DFT results

Manganese diffusion via vacancies in hexagonal VN (vanadium mononitride) (P-6m2, hexagonal) (substitutional on the N site, paired with V_N) was studied in optB86b-vdW on r2SCAN geometries (remark: not checked against measurements; a lower path may be missing; activation energies built on it missed their lab check), where its migration barrier within the (001) plane equals 3.20 eV, its Em (3D), upper bound equals 4.16 eV and its maximum saddle-point energy of the dopant-moving jumps, with the lowest dopant–vacancy pair as zero equals 1.62 eV.
Within HISS, the (N_O + Ta_Hf) complex in baddeleyite-type hafnia (3-coordinate O site, mean O–Hf bond length 2.08 Å, spin-only moments 0 μB (charge +2) and 1 μB (charge +1)) (remark: one charge is never the lowest (negative U); a lower electronic state was found; such values missed their lab check) is found to have an E(q = +2, Req of q = +1) − E(q = +2, Req of q = +2) of 2.52 eV and an E(q = +1, Req of q = +2) − E(q = +1, Req of q = +1) of 3.89 eV.